First-principles data

We ran DFT (PBE) on RhCo2 (P-6m2) (+1% uniaxial strain along [0001]) and found that its cell parameter a is 2.608 Å, its lattice constant c is 25.07 Å, its volumetric mass density is 9.930 g/cm³, its mean nearest-neighbour distance is 2.529 Å, its shortest Rh nearest-neighbour distance is 2.608 Å and its longest center-to-vertex distance in the Rh coordination polyhedron is 2.638 Å.

When a sheet of PtS2 is calculated with DFT (PBEsol), the electron affinity (EA) is 4.60 eV.

We ran r2SCAN meta-GGA on ZrSeTe (P3m1) (under an applied pressure of 2 GPa) and found that its density of states at the Fermi energy is 0.221 states/eV per atom and its mean carrier speed at the Fermi energy is 4.349 10⁵ m/s.

When Tl₃B₂Ta₂NbO₁₂ (Amm2) (same cell size and shape as K₃B₂Ta₂NbO₁₂) is calculated with r2SCAN meta-GGA, the mean nearest-neighbour distance is 1.840 Å and the average of the 17 shortest interatomic distances from the Tl site is 3.082 Å.

We ran LAK on CdCoO₃ (P4/mmm) (input structure in space group P4/mmm) and found that its DOS within ~0.4 eV of E_F is 0.420 states/eV per atom, its spin polarization ratio near the Fermi energy is -61.94 % and its maximum local spin moment is 2.049 μB.

When GaCdInO₄ (R3m) (under an applied pressure of 7.5 GPa) is calculated with SevenNet-l3i5 (machine-learned potential), the average volume per atom is 12.7 A^3/atom.

When AlCuO₂ (P6₃/mmc) (same cell size and shape as ScCuO₂) is calculated with vdW-DF, the computed bandgap is 1.07 eV.

We ran DFT (PBE) on Ni₉Pt₂Pd (P4/mmm) and found that its DOS within ~0.4 eV of E_F is 1.510 states/eV per atom, its spin polarization ratio near the Fermi energy is -60.10 % and its maximum local spin moment is 0.730 μB.

We ran PET-OMAD-S (machine-learned potential) on rock-salt zinc monoxide (Fm3̄m) and found that its ΔE relative to the WZ phase is 111.2 meV per atom.

We ran optB88-vdW on SnGeO2 (P4/nmm) (+1% uniaxial strain along [110]) and found that its computed bandgap is 1.30 eV.

We ran DFT-LDA on vacancy-ordered double perovskite K2TiCl6 (Fm-3m) (+0.8% uniaxial strain along [110]) and found that its computed bandgap is 1.94 eV.

We ran DFT (PBE) on ZrTi₂MoN₄ (R3m) (under an applied pressure of 1.5 GPa) and found that its cell parameter a is 3.075 Å, its lattice constant c is 30.18 Å, its volumetric mass density is 6.831 g/cm³, its mean nearest-neighbour distance is 2.155 Å, its shortest Ti nearest-neighbour distance is 2.115 Å and its longest center-to-vertex distance in the Ti coordination polyhedron is 2.160 Å.

We ran DFT (PBE) on Pd₂CoNiO₄ (C2/m) and found that its net magnetization is 0.12 μB/atom.

When rutile tin(IV) oxide (P4₂/mnm) (+2% (001) biaxial strain) is calculated with DFT (PBEsol), the ε_zz (z normal to the (001) plane) is -1.308 %.

When Hf2ZrVSe8 (P-3m1) (-2% biaxial strain in the (0001) plane) is calculated with PBE+D3(BJ), the DOS within ~0.4 eV of E_F is 0.330 states/eV per atom, the spin polarization ratio near the Fermi energy is 43.79 %, the maximum local spin moment is 1.161 μB, the E_strain is 7.190 meV per atom and the mean biaxial stress (tension positive) is -2.580 GPa.

When RbScTi₂O₆ (I4̄2m) is calculated with DFT (PBEsol), the volumetric mass density is 4.779 g/cm³, the mean nearest-neighbour distance is 2.058 Å, the cell parameter a is 5.346 Å, the lattice constant c is 7.832 Å and the average of the 6 shortest interatomic distances from the Ti site is 1.975 Å.